Computed values

Task: estimate the PBE+D3(BJ) result for a sheet of ordered GaTe0.5Se0.5 (P-3m1) (2 layers).
Answer: EA 3.91 eV

Task: estimate the DFT (PBE) result for the (001) facet of ordered Hf0.5Ti0.5O2 (P2/c) (7.6 Å film).
Answer: EA 3.72 eV

Q: What does DFT-LDA give for the (11-20) facet of ZnZrO3 (R3c) (5.3 Å film)?
A: The EA is 3.64 eV.

Task: estimate the DFT (r2SCAN) result for a sheet of CrAlO2Cl2 (Pmm2) (2 layers) (remark: doubtful).
Answer: EA 4.93 eV

Q: What does vdW-DF-C09 give for the (100) surface of GeSiO4 (P-421m) (4.3 Å film)?
A: The EA is 5.60 eV.

Task: estimate the LAK result for the (11-20) facet of Al2NP (P3m1) (5.2 Å film).
Answer: EA 3.63 eV

Task: estimate the DFT-LDA result for the (11-20) facet of GePbCSn (P3m1) (4.0 Å film).
Answer: EA 4.26 eV

Q: What does DFT (r2SCAN) give for the (11-20) facet of rhombohedral LaAlO3 (R-3c) (8.0 Å film)?
A: The EA is 2.05 eV.

Q: What does DFT (PBE) give for the (010) facet of ordered Hf0.5Zr0.5O2 (P21/m) (5.4 Å film)?
A: The EA is 2.81 eV.

Q: What does DFT (PBEsol) give for the (11-20) facet of ordered In0.5Al0.5P0.5As0.5 (P3m1) (6.1 Å film)?
A: The EA is 4.45 eV.

Q: What does DFT (PBE) give for the (11-20) facet of GaBAs2 (P3m1) (9.3 Å film)?
A: The EA is 4.15 eV.

Q: What does DFT (PBE) give for the (110) surface of zinc-blende CdSe (F-43m) (6.5 Å film)?
A: The EA is 4.19 eV.
Experimentally, CdSe (wurtzite, P63mc) has an electron affinity of 4.95 eV (300 K).

Task: estimate the DFT (r2SCAN) result for the (110) facet of cubic Na3Bi (13.4 Å film).
Answer: EA 3.42 eV

Q: What does RPBE give for a sheet of HfZr2Se6?
A: The EA is 4.98 eV.

Q: What does PBE+D4 give for the (0001) facet of GaAlO3 (R-3) (17.9 Å film)?
A: The EA is 3.19 eV.

Q: What does DFT-LDA give for the (11-20) facet of ordered In0.25Al0.75N (P3m1) (4.8 Å film)?
A: The EA is 4.39 eV.

Q: What does revPBE+D3(BJ) give for the (11-20) facet of InGaZnO4 (R3m) (6.6 Å film)?
A: The EA is 4.50 eV.

Q: What does HSE06@PBE give for a sheet of ordered Hf0.5Zr0.5S2 (C2/m) (2 layers)?
A: The EA is 4.79 eV.

Q: What does DFT (r2SCAN) give for the (010) facet of Y2Sc3N5 (Immm) (4.7 Å film)?
A: The EA is 2.21 eV.

Q: What does DFT (PBE) give for a sheet of WSSe (Cm) (2 layers) (remark: doubtful)?
A: The EA is 3.90 eV.

Task: estimate the DFT (PBE) result for the (100) facet of t-HfO2 (9.0 Å film).
Answer: EA 1.95 eV
As measured, HfO2 (phase not stated) has an electron affinity of 2.7 eV.

Q: What does PBE+D3 give for a sheet of ordered InSe0.5S0.5 (P63mc) (1 layer) (remark: doubtful)?
A: The EA is 4.36 eV.

Task: estimate the DFT (PBE) result for the (11-20) facet of HfSiC2 (R3m) (9.9 Å film).
Answer: EA 2.95 eV

Task: estimate the DFT (PBEsol) result for the (11-20) facet of 2H-SiC (4.6 Å film, hydrogen-capped).
Answer: EA 1.99 eV